DFT results

Compound, Symmetry, Method, net magnetization [μB per atom]
V2Ag3Sb4, P63/mmc, r²SCAN, 0.00
monoclinic RuXeF7, "P21/c, monoclinic", r²SCAN+rVV10, 0.00
monoclinic Na3Mn2Cl8, "C2/m, monoclinic", r²SCAN+U+rVV10, 0.69
Cs2KEuCl6, Fm-3m, r²SCAN+rVV10, 0.60